Compound & Space group & Case & Functional & Result \\
\hline
BaZnGe3 & I4mm & - & r2SCAN & lattice parameter along the a axis 4.740 angstrom; unit-cell edge length c 10.04 angstrom \\
Ta2WMn & Pmma & - & r2SCAN & lattice parameter along the a axis 4.467 angstrom; unit cell dimension b 3.139 angstrom; unit-cell edge length c 8.874 angstrom; crystal density 16.03 g/cm^3; average nearest-neighbor distance 2.659 angstrom; smallest interatomic separation 2.608 angstrom \\
Ni5Si & - & (010)-cut slab, film thickness ~11 Å & PBEsol & lattice parameter along the a axis 3.487 angstrom; unit cell dimension b 4.884 angstrom; average nearest-neighbor distance 2.383 angstrom; geometric thickness (center to center of the outermost atoms) 9.579 angstrom \\
SrBi2O6 & P-31m & Ge_Bi, 1 out of 6 & r2SCAN & lattice parameter along the a axis 5.476 angstrom; unit-cell edge length c 5.366 angstrom; average bond length at the dopant site (6 nearest neighbors) 1.903 angstrom; volumetric strain based on volume per atom -3.378 % \\